Simulation summary

* KBaBO3 [C2/m]: r2SCAN+rVV10 mass density 4.29 g/cm3, decomposition energy (negative if stable) -13 meV per atom, cohesive energy per atom 5.74 eV per atom
* ScAu2In [Fm-3m]: r²SCAN mass density 12.02 g/cm3, decomposition energy (negative if stable) 17 meV per atom, cohesive energy per atom 4.00 eV per atom, DOS at EF 0.43 per eV per atom
* Ti3ON [C2/m, No. 12]: r²SCAN mass density 5.16 g/cm3, decomposition energy (negative if stable) 58 meV per atom, cohesive energy per atom 6.28 eV per atom, DOS at EF 0.57 per eV per atom
* Ba2MgF6 [I4/mmm]: r²SCAN mass density 5.14 g/cm3, decomposition energy (negative if stable) 7 meV per atom, cohesive energy per atom 5.30 eV per atom
* Ruddlesden-Popper Ba2RuO4: r²SCAN mass density 6.81 g/cm3, decomposition energy (negative if stable) -8 meV per atom, cohesive energy per atom 5.40 eV per atom, DOS at EF 0.29 per eV per atom
* BiGeTe3 [P-31m, No. 162]: r2SCAN+D4 mass density 6.40 g/cm3, decomposition energy (negative if stable) -33 meV per atom
* Ag2In2SeS3 [C2, No. 5]: r2SCAN+rVV10 mass density 5.15 g/cm3, decomposition energy (negative if stable) 7 meV per atom, cohesive energy per atom 3.48 eV per atom
* A15 Mo3Os [Pm-3n]: r²SCAN mass density 12.94 g/cm3, decomposition energy (negative if stable) 26 meV per atom, cohesive energy per atom 6.24 eV per atom, DOS at EF 0.91 per eV per atom [lab value: density 13.1 g/cm³ (approximate)]
* ZnSiAsP [Cc, No. 9]: r2SCAN+rVV10 mass density 4.15 g/cm3, decomposition energy (negative if stable) 3 meV per atom, cohesive energy per atom 3.60 eV per atom
* V6GeSi [Pm-3, No. 200]: r²SCAN mass density 6.48 g/cm3, decomposition energy (negative if stable) -1 meV per atom, cohesive energy per atom 5.02 eV per atom, DOS at EF 1.13 per eV per atom
* TaNb2W2 [Cmcm]: r²SCAN mass density 14.32 g/cm3, decomposition energy (negative if stable) 23 meV per atom, cohesive energy per atom 7.40 eV per atom, DOS at EF 0.87 per eV per atom
* KAgSe2 [Pmmm, No. 47]: r2SCAN+rVV10 mass density 4.45 g/cm3, decomposition energy (negative if stable) 83 meV per atom, cohesive energy per atom 2.94 eV per atom, DOS at EF 0.24 per eV per atom
* Ni2In-type MnNiGa: r²SCAN mass density 7.84 g/cm3, decomposition energy (negative if stable) -29 meV per atom, cohesive energy per atom 3.93 eV per atom, DOS at EF 0.39 per eV per atom
* inverse spinel FeGa2O4 [Imma, No. 74]: r2SCAN+U mass density 5.90 g/cm3, decomposition energy (negative if stable) 17 meV per atom
* Li4Ni3Ti3Nb2O16 [P1, No. 1]: r2SCAN+U mass density 4.35 g/cm3, decomposition energy (negative if stable) 36 meV per atom
* Nb2Ru3Pt3 [Pmmm, No. 47]: r²SCAN mass density 14.93 g/cm3, decomposition energy (negative if stable) -25 meV per atom, cohesive energy per atom 6.64 eV per atom, DOS at EF 0.44 per eV per atom
* CuPN2 [I-42d, No. 122]: r²SCAN mass density 5.33 g/cm3, decomposition energy (negative if stable) 11 meV per atom, cohesive energy per atom 4.48 eV per atom
* Ni5B3 [I4/mcm, No. 140]: r²SCAN mass density 8.02 g/cm3, decomposition energy (negative if stable) 38 meV per atom, cohesive energy per atom 5.48 eV per atom, DOS at EF 0.45 per eV per atom
* Cr [Pm-3n]: r²SCAN mass density 7.54 g/cm3, decomposition energy (negative if stable) 355 meV per atom, cohesive energy per atom 3.13 eV per atom, DOS at EF 0.46 per eV per atom [lab value: density 7.152 g/cm³ (Cr3Si type); Cr (Im-3m): cohesive energy 4.11 eV per atom (sublimation energy)]
* C14 WFe2: r²SCAN mass density 12.68 g/cm3, decomposition energy (negative if stable) 133 meV per atom, cohesive energy per atom 5.63 eV per atom, DOS at EF 0.66 per eV per atom
* Nb4O5 [P4_2/nmc, No. 137]: PBEsol mass density 7.15 g/cm3, decomposition energy (negative if stable) 35 meV per atom, DOS at EF 0.30 per eV per atom
* ullmannite-type IrSbSe [P2_13, No. 198]: r²SCAN mass density 10.80 g/cm3, decomposition energy (negative if stable) -120 meV per atom, cohesive energy per atom 4.61 eV per atom [lab value: density 11.04 g/cm³ (pyrite type, 298 K, ordered, X-ray density)]
* Ti2Rh6B [Fm-3m]: r²SCAN mass density 10.00 g/cm3, decomposition energy (negative if stable) -62 meV per atom, cohesive energy per atom 6.09 eV per atom, DOS at EF 0.56 per eV per atom
* ScV2O6 [Pnc2, No. 30]: r2SCAN+U mass density 4.41 g/cm3, decomposition energy (negative if stable) 33 meV per atom
* LiTlCl4 [C2/m, No. 12]: r2SCAN+rVV10 mass density 4.11 g/cm3, decomposition energy (negative if stable) 1 meV per atom, cohesive energy per atom 2.87 eV per atom
* HfSbTe [Immm, No. 71]: HSE06 mass density 9.43 g/cm3, decomposition energy (negative if stable) -18 meV per atom
* silicon(IV) fluoride [F-43m, No. 216]: r²SCAN mass density 1.24 g/cm3, decomposition energy (negative if stable) 47 meV per atom, cohesive energy per atom 4.97 eV per atom [lab value: SiF4 (cubic, I-43m): density 2.12 g/cm³]
* BaNi2(AsO4)2 [R-3, No. 148]: r2SCAN+U mass density 5.26 g/cm3, decomposition energy (negative if stable) -30 meV per atom
* Pr3Rh2Sn2 [Pbcm, No. 57]: r²SCAN mass density 8.17 g/cm3, decomposition energy (negative if stable) -5 meV per atom, DOS at EF 0.67 per eV per atom
* Ni2V4O9 [C2/c]: r2SCAN+U+rVV10 mass density 5.22 g/cm3, decomposition energy (negative if stable) 20 meV per atom
* Y3CoAl3 [C2/m]: r²SCAN mass density 4.34 g/cm3, decomposition energy (negative if stable) 37 meV per atom, cohesive energy per atom 4.38 eV per atom, DOS at EF 0.65 per eV per atom
* Ag2HgSnSe2S2 [C2, No. 5]: r2SCAN+rVV10 mass density 6.08 g/cm3, decomposition energy (negative if stable) 26 meV per atom, cohesive energy per atom 3.04 eV per atom